Calculated properties

PBEsol predicts that Ta₃GaB₃ (No. 44) has an isotropic aggregate V_S of 2.878 km s⁻¹ and a θ_D from elastic constants of 415.9 K. SevenNet-l3i5 (machine-learned potential) gives W₄NbMo₃ (No. 8) an isotropic aggregate V_S of 2.191 km s⁻¹ and a θ_D from elastic constants of 290.8 K. PBEsol gives LuAlNb₂O₈ (No. 8) an isotropic aggregate V_S of 3.000 km s⁻¹ and a θ_D from elastic constants of 425.0 K. Stillinger-Weber (force field) predicts that ordered Zn₀.₂₅Cd₀.₂₅Hg₀.₅S (No. 82) has an isotropic aggregate V_S of 2.063 km s⁻¹ and a θ_D from elastic constants of 239.8 K. PET-OMat-S (machine-learned potential) predicts that ordered SrAl₁.₅Ga₀.₅S₂Se₂ (No. 6) has an isotropic aggregate V_S of 2.340 km s⁻¹ and a θ_D from elastic constants of 261.0 K. PBEsol gives Ag₃Sb₁₁ (No. 8) an isotropic aggregate V_S of 1.371 km s⁻¹ and a θ_D from elastic constants of 144.1 K. HISS gives Rb₃La₃S₃Te₂Se (No. 8) an isotropic aggregate V_S of 2.129 km s⁻¹ and a θ_D from elastic constants of 216.3 K. PET-OMAD-S (machine-learned potential) gives CaYIrRh₃ (No. 160) an isotropic aggregate V_S of 2.583 km s⁻¹ and a θ_D from elastic constants of 333.3 K. LDA predicts that TaAu (No. 59) has an isotropic aggregate V_S of 2.075 km s⁻¹ and a θ_D from elastic constants of 270.3 K. MACE-MPA-0 (machine-learned potential) predicts that Ga₃Bi₃Te₄Se₂ (No. 2) has an isotropic aggregate V_S of 1.533 km s⁻¹ and a θ_D from elastic constants of 162.3 K. MACE-MPA-0 (machine-learned potential) predicts that SrCaSn₃O₈ (No. 8) has an isotropic aggregate V_S of 2.868 km s⁻¹ and a θ_D from elastic constants of 388.3 K. PET-MAD-S 1.6 (machine-learned potential) gives ordered Na₀.₅Li₁.₅SrSe₂ (No. 8) an isotropic aggregate V_S of 2.516 km s⁻¹ and a θ_D from elastic constants of 286.4 K. HSE06 predicts that Y₄BiAsO₄ (No. 65) has an isotropic aggregate V_S of 2.402 km s⁻¹ and a θ_D from elastic constants of 298.8 K. PBEsol predicts that Ba₂SrAl₂MoO₉ (No. 164) has an isotropic aggregate V_S of 3.757 km s⁻¹ and a θ_D from elastic constants of 546.0 K. PBEsol predicts that BaLaAgS3 (Cmcm) has an isotropic aggregate V_S of 1.647 km s⁻¹ and a θ_D from elastic constants of 188.6 K. PBEsol gives Ba₃La₂Y₂O₉ (No. 146) an isotropic aggregate V_S of 2.636 km s⁻¹ and a θ_D from elastic constants of 335.5 K. HSE12s predicts that MgScInGa (Pmmm) has an isotropic aggregate V_S of 3.105 km s⁻¹ and a θ_D from elastic constants of 375.1 K. PBEsol predicts that ordered BeZnSe₀.₅S₁.₅ (No. 5) has an isotropic aggregate V_S of 3.414 km s⁻¹ and a θ_D from elastic constants of 438.4 K. r²SCAN predicts that PbSi₅C₆ (No. 21) has an isotropic aggregate V_S of 5.697 km s⁻¹ and a θ_D from elastic constants of 830.5 K. PBEsol gives ordered Lu₂Se₂.₅S₀.₅ (No. 2) an isotropic aggregate V_S of 2.154 km s⁻¹ and a θ_D from elastic constants of 241.9 K. PET-OMat-S (machine-learned potential) gives Ti₂Ni₅Pd (No. 21) an isotropic aggregate V_S of 3.033 km s⁻¹ and a θ_D from elastic constants of 437.4 K. PET-MAD-S 1.6 (machine-learned potential) gives BaCa2I4Br2 (C2) an isotropic aggregate V_S of 1.306 km s⁻¹ and a θ_D from elastic constants of 125.1 K. MACE-MPA-0+D3(BJ) (machine-learned potential) gives ordered CaSi₀.₅Ge₁.₅O₅ (No. 2) an isotropic aggregate V_S of 3.822 km s⁻¹ and a θ_D from elastic constants of 568.0 K. HSE06 predicts that Y₂TiNbGe₂ (No. 115) has an isotropic aggregate V_S of 3.196 km s⁻¹ and a θ_D from elastic constants of 382.8 K. PET-OMat-S (machine-learned potential) gives K₂NaIBr₂ (No. 71) an isotropic aggregate V_S of 1.564 km s⁻¹ and a θ_D from elastic constants of 155.9 K. PBEsol predicts that InBPSb (R3m) has an isotropic aggregate V_S of 2.939 km s⁻¹ and a θ_D from elastic constants of 349.5 K. MACE-MPA-0 (machine-learned potential) gives Y₆InBiO₂ (No. 225) an isotropic aggregate V_S of 2.205 km s⁻¹ and a θ_D from elastic constants of 259.7 K. HSE06 predicts that BaSrGaGe (No. 38) has an isotropic aggregate V_S of 2.161 km s⁻¹ and a θ_D from elastic constants of 222.3 K. PBEsol predicts that ordered BeCdSe₀.₅Te₁.₅ (No. 42) has an isotropic aggregate V_S of 2.038 km s⁻¹ and a θ_D from elastic constants of 228.6 K. PET-MAD-S 1.6 (machine-learned potential) predicts that ordered Sr₀.₅Ca₂.₅Ga₂As₄ (No. 5) has an isotropic aggregate V_S of 2.552 km s⁻¹ and a θ_D from elastic constants of 289.5 K. HISS predicts that Sc₂Ni₃Rh₃B₄ (No. 65) has an isotropic aggregate V_S of 4.205 km s⁻¹ and a θ_D from elastic constants of 619.8 K. MACE-MPA-0 (machine-learned potential) gives Sr₂CaNi₃Si₆ (No. 12) an isotropic aggregate V_S of 3.546 km s⁻¹ and a θ_D from elastic constants of 442.3 K.